DFT results

According to r2SCAN+rVV10, the reaction Al-O + HCl → Al-Cl + H-O of one molecule with one Al-O bond in amorphous Al2SiO5 (at one 1.7 Å bond picked for a low transition state and for a low product, with the attacked Al bonded to 4 O, and the leaving O to 2 Al at an angle of 126° to the bond, in the product) (remark: a learned potential made the glass; other bonds change too; the molecule falls apart with no barrier; the attacked bond doesn't fully break) has an Al–O distance for the scissile bond (attacked to departing atom) of 1.88 angstrom, a distance from the molecule-derived Cl to the attacked Al site of 2.36 angstrom, a separation between the incoming molecule's Cl and the transferred H of 2.30 angstrom and an internuclear distance r from the migrating H to the leaving-group O of 0.98 angstrom.
At the r2SCAN+rVV10 level, the reaction Al-O + H2 → Al-H + H-O of one molecule with one Al-O bond in amorphous phase of HfAl2O5 (at one 1.79 Å bond picked as typical, with the attacked Al bonded to 4 O, and the leaving O to 2 Al and 2 Hf at angles of 107°, 109° and 110° to the bond, with the molecule beside it, before it reacts) (remark: a learned potential made the glass; other bonds change too) shows an Al–O distance for the scissile bond (attacked to departing atom) of 1.83 angstrom, a separation between the Al under attack and the incoming molecule's attacking H of 2.00 angstrom, a H(attacking)–H(transferred) distance of 0.75 angstrom and an internuclear distance r from the migrating H to the leaving-group O of 2.30 angstrom.